Co₂Cu₂Al (I4/mmm, No. 139)
functional: r2SCAN meta-GGA
remark: doubtful: it relaxed to a cell whose proportions differ from the given one's by over 8%
density of states within about 0.2 eV of the Fermi level: 0.317 states/eV per atom
spin polarisation near the Fermi level: 0.60 %
shear modulus (Hill average): 60.98 GPa
Young's modulus (Hill average): 162.2 GPa
elastic constant C11: 241.8 GPa
elastic constant C12: 97.41 GPa

monoclinic Cu₂SiS₃ (Cc, No. 9), ε_biax = +3% in the (001) plane
functional: r²SCAN+D3(BJ)
mean electronic relative permittivity: 7.760
long-wavelength refractive index (mean over directions): 2.786

MgZn₄Se₅ (I4̄, No. 82)
functional: r²SCAN+D4
calculated smallest direct gap: 2.144 eV

CuInSe2 (R3m)
functional: TM
remark: doubtful: it includes the strain energy of another functional's geometry
energy of formation: -0.3 eV/atom
experiment: CuInSe2 (I-42d): formation enthalpy = -200 kJ/mol

ZrMn₂O₆ (P3̄1m, No. 162)
functional: PBEsol+U
remark: not the ground state
net moment: 0.7 μB/atom

Cu₂GeS₃ (Imm2, No. 44), uniaxially strained by -1.5% along [010]
functional: r²SCAN+SOC
density of states within about 0.2 eV of the Fermi level: 0.068 states/eV per atom
energy relative to the unstrained cell: 1.456 meV/atom
uniaxial stress, positive in tension: -1.688 GPa

LiFeF₄ (Cmmm, No. 65)
functional: PBEsol+DMFT
largest lasting moment of a d shell in the paramagnet: 4.808 μB
largest instantaneous moment of a d shell: 4.826 μB

NbRu₃Co₂ (P6̄m2, No. 187)
functional: GGA-PBEsol
lowest optical phonon at the zone centre (negative if imaginary): 60.56 cm⁻¹